Computed values

We ran SCAN on CHf$_2$N$_2$Nb (I4mm, #107) (using the Hf$_2$ZrCN$_2$ cell parameters) and found that its DOS within ~0.2 eV of E$_F$ is 0.299 states/eV per atom.

When a free-standing 2D crystal of BiSbTe$_3$ (uniaxial strain ε$_{yy}$ = +0.75%, y in-plane and ⊥ shortest lattice vector) is calculated with DFT (PBEsol), the in-plane transverse strain is -0.185 %.

We ran MACE-MPA-0 (machine-learned potential) on Mg3Zn5O8 (Pm) and found that its mean atomic volume is 12.9 Å³/atom.

We ran HSE06@PBE on As$_2$O$_6$Pb (P$\bar{3}$1m, #162) (using the HgAs$_2$O$_6$ cell parameters) and found that its theoretical minimum direct band gap is 3.421 eV.